Simulation summary

Sc5Ti3N8 (space group R-3m, No. 166); r²SCAN+DMFT at 600 K with no U on the anions, paramagnetic; energy of the lowest plasmon by DMFT, for the best-conducting or the mean polarisation: 1.84 eV
Ti11O14 (space group C2/m); r²SCAN+DMFT at 600 K with no U on the anions, paramagnetic; energy of the lowest plasmon by DMFT, for the best-conducting or the mean polarisation: 3.51 eV
Li4Nb2O5 (space group Cmmm), double counting: following, bands: r2scan, kelvin: 600, wavelength: 633; r²SCAN+DMFT at 600 K with no U on the anions, paramagnetic; energy of the lowest plasmon by DMFT, for the best-conducting or the mean polarisation: 3.27 eV
CaTi2O4 (space group Cmcm); r²SCAN+DMFT at 600 K with no U on the anions, paramagnetic; energy of the lowest plasmon by DMFT, for the best-conducting or the mean polarisation: 1.91 eV